Task: estimate the r²SCAN result for a (001) slab of AlFeGe (#129) (t_film = 21.9 Å).
Answer: mean NN distance 2.429 Å, film thickness measured between the outermost atomic centers 19.28 Å and shortest interatomic distance 2.385 Å

Task: estimate the HSE result for SrAg2Te2 (I4/mmm).
Answer: unit-cell parameter a 4.300 Å, c-axis length 15.12 Å, mass per unit volume 6.632 g cm⁻³, mean NN distance 3.039 Å and average distance between Te and its 4 nearest neighbours 2.913 Å